First-principles data

the reaction PH* → H* + P* on Rh(100) was studied in RPBE//rev-vdW-DF2 (remark: the saddle is mainly another motion than the bond's breaking), where its intrinsic activation energy of the surface step, from the adsorbed reactant equals 0.62 eV.
the loss of H from Ir(acac)(CO)2* to give Ir(CH3C(O)CC(CH3)O)(CO)2* and H* on Ir(111) precovered by Zn at 15.5 per nm² (1.61 nm² cell, acac: acetylacetonate) was studied in optB88-vdW//rev-vdW-DF2 (remark: the same calculation in rev-vdW-DF2 missed its lab check on clean surfaces' barriers), where its intrinsic activation energy of the surface step, from the adsorbed reactant equals 3.00 eV and its E_TS relative to the gas-phase reactant equals 1.91 eV.
Within r2SCAN+rVV10//rev-vdW-DF2, the reaction Al(CH3)2Cl* → Al(CH3)2* + Cl* on Al-terminated RuAl(100) precovered with 2.5 (EtCp) per nm² (1.61 nm² cell) (remark: the same calculation in rev-vdW-DF2 missed its lab check on clean surfaces' barriers; the saddle has no imaginary mode on a rigid slab; the layer rearranges into a higher form than its reference, and a lower one may exist; the search may have missed a lower arrangement of the layer) is found to have an intrinsic activation energy of the surface step, from the adsorbed reactant of 0.75 eV.
the reaction Hf(NH3)Br2* → Hf(HBr)(NH2)Br* on Hf/N-terminated HfN(100) was studied in RPBE//rev-vdW-DF2 (remark: only an estimate, as no saddle converged), where its intrinsic activation energy of the surface step, from the adsorbed reactant equals 1.61 eV.
the AlHCl* → AlCl* + H* step on the (001) face of Al/Cu-terminated η2-CuAl, indexed with b < c < a was studied in RPBE//rev-vdW-DF2, where its intrinsic activation energy of the surface step, from the adsorbed reactant equals 0.93 eV.
the reaction SiF2N(CH3)2* → N(CH3)2* + SiF2* on Ni/Si-terminated NiSi(010) (axes b < a < c) was studied in rev-vdW-DF2 (remark: this method missed its lab check), where its intrinsic activation energy of the surface step, from the adsorbed reactant equals 0.65 eV.
Within r2SCAN+rVV10//rev-vdW-DF2, the reaction Si(CH3)2(OCH(CH2N(CH3)2)(CH3))* → dmap* + Si(CH3)2* on Ni(111) (dmap: 1-dimethylamino-2-propoxide) (remark: the same calculation in rev-vdW-DF2 missed its lab check) is found to have an intrinsic activation energy of the surface step, from the adsorbed reactant of 0.83 eV.
cyclo[C(CH2CH3)(SiCl2)CHCHCHCH]* → EtCp* + SiCl2* on Co/Si-terminated CoSi2(110) was studied in optB88-vdW//rev-vdW-DF2 (remark: the same calculation in rev-vdW-DF2 missed its lab check), where its intrinsic activation energy of the surface step, from the adsorbed reactant equals 0.66 eV.
Within optB88-vdW//rev-vdW-DF2, the splitting of surface-bound Si2H6 into 2 surface-bound SiH3 fragments on the (110) face of molybdenum already carrying 1.7 (CH3)3CN per square nanometer (periodic surface cell of 1.75 square nanometres) (remark: the same calculation in rev-vdW-DF2 missed its lab check on clean surfaces' barriers; an adsorbed state may be short-lived; only a state on top of the layer, and a chemisorbed one may have been missed; it may split as it lands; the path may rise further; only an estimate, as no saddle converged; further bonds break past the saddle) is found to have an intrinsic activation energy of the surface step, from the adsorbed reactant of 0.45 eV.
the dissociation of adsorbed Ta(HI)(NH)I4 to adsorbed Ta(NH)I4 and HI on N-terminated ε-TaN(10-11) was studied in rev-vdW-DF2 (remark: this method missed its lab check; further bonds break past the saddle), where its intrinsic activation energy of the surface step, from the adsorbed reactant equals 0.01 eV.
the reaction NiCp(NO)* → Ni(Cp)* + NO* on Si-terminated NiSi2(111) precovered with 2.6 N(CH3)2 per nm² (1.15 nm² cell) was studied in rev-vdW-DF2 (remark: this method missed its lab check on clean surfaces' barriers), where its intrinsic activation energy of the surface step, from the adsorbed reactant equals 0.41 eV and its E_TS relative to the gas-phase reactant equals -0.82 eV.
Within optB88-vdW//rev-vdW-DF2, the reaction Ru(Me-amd)2(CO)2* → Ru(Me-amd)(CO)2* + Me-amd* on Ru(10-15) precovered with 1.8 Me-amd per nm² (1.69 nm² cell, Me-amd: N,N'-dimethylacetamidinate) (remark: the same calculation in rev-vdW-DF2 missed its lab check on clean surfaces' barriers; the barrier may be far too high, as the path may not begin at the reactant's lowest pose) is found to have an intrinsic activation energy of the surface step, from the adsorbed reactant of 0.38 eV and an E_TS relative to the gas-phase reactant of -3.71 eV.
NH2* → NH* + H* over the clean Al-terminated D023-ZrAl3(110) surface was studied in RPBE//rev-vdW-DF2, where its intrinsic activation energy of the surface step, from the adsorbed reactant equals 1.53 eV.
Within RPBE//rev-vdW-DF2, the reaction Ni(acac)2* → Ni(acac)* + acac* on Al/Ni-terminated NiAl(110) precovered with 4.9 C2H5 per nm² (1.64 nm² cell, acac: acetylacetonate) (remark: the layer rearranges into a higher form than its reference, and a lower one may exist; getting through the layer probably has a higher barrier; DFT didn't follow the whole path; the reactant is unbound in this method, so this means little) is found to have an intrinsic activation energy of the surface step, from the adsorbed reactant of 2.53 eV.
the decomposition of SiCl3I* into SiCl3* and I* over Si/Ti-terminated TiSi2(131) in the C54 phase (lattice constants ordered a < b < c) was studied in r2SCAN+rVV10//rev-vdW-DF2 (remark: the same calculation in rev-vdW-DF2 missed its lab check; an adsorbate has partly split; it probably has a faster way to split), where its intrinsic activation energy of the surface step, from the adsorbed reactant equals 0.07 eV.
Within optB88-vdW//rev-vdW-DF2, H elimination from adsorbed Si3H8 to adsorbed SiH3SiHSiH3 on Si-terminated RhSi(011) (MnP-type, lattice axes b < a < c) carrying 10.1 F/nm² (periodic surface cell of 1.58 square nanometres) (remark: the same calculation in rev-vdW-DF2 missed its lab check on clean surfaces' barriers; the surface itself rearranges; the layer rearranges into a lower form than its reference; the layer has a lower arrangement that the search missed; counts from the reactant's rearranged layer; the top may be too high, as its layer is in a higher form than the reactant's; may include a further rebuilding of the surface; DFT didn't follow the whole path) is found to have an intrinsic activation energy of the surface step, from the adsorbed reactant of 0.37 eV.